Computed values

Calculations on the (112̄0) facet of InAg₃Mg₂ in #164 (4.7 Å film) with PET-MAD-S 1.6 (machine-learned potential) yield a surface energy of 0.80 J/m2.
Calculations on the (100) facet of Pd₈SbSe₂ in #12 (20.9 Å film) with r2SCAN+SOC yield a density of states within about 0.2 eV of the Fermi level of 0.449 states/eV per atom.
With r2SCAN, we obtain for Nb₃TaAs₄Se₄ in #5 (remark: doubtful: the cell and its end members may not have kept one structure) an energy of mixing from TaAsSe and NbAsSe in the Immm structure of -1.174 meV/atom.
Calculations on bromine at the selenium position (site 4 of 4) in MoNbTa₂Se₈ in #44 (1 in 16) with HSE03 (remark: doubtful: the cells may differ in a second way, such as a distortion that only some of them made, so their differences needn't come from the stated change) yield a density of states within about 0.4 eV of the Fermi level of 0.407 states/eV per atom.
Calculations on the (010) surface of AgInSTe in Cc (13.0 Å film) with HSE06 yield a mean distance to the nearest neighbour of 2.548 Å, a distance between the film's outermost nuclei of 11.59 Å and a shortest distance between two atoms of 2.356 Å.
Calculations on Sr3LiAu2Sn3 in R32 with PBEsol yield a formation energy of -0.68 eV/atom.
Calculations on CuSiF₆ in #2 with r2SCAN yield a volume of 10.8 Å³/atom.
With HSE06, we obtain for Sn substituting for As (site 1 of 2) in Al3As2Sb in P63mc (1 in 16) (remark: doubtful: the k-mesh, or the interpolation on it, may be too coarse) a net spin moment of the cell of 0.000 μB and a largest spin moment on one atom of 0.000 μB.
Calculations on the (010) facet of Au₂Ag₂AsF in #43 (10.7 Å film) with PBEsol yield a work function of 5.66 eV.
With HISS, we obtain for a neutral Ba vacancy in BaAu2GeSn in P4/nmm (30-atom cell) a density of states within about 0.4 eV of the Fermi level of 0.388 states/eV per atom.
Calculations on InPd₄Mn₃ in #139 with SOGGA yield a density of states within about 0.4 eV of the Fermi level of 0.405 states/eV per atom and a largest spin moment on one atom of 3.812 μB.
Calculations on VWS₂Se₂ in #156 with r2SCAN+D3(BJ) yield a lattice constant a of 3.239 Å and a lattice constant c of 25.08 Å.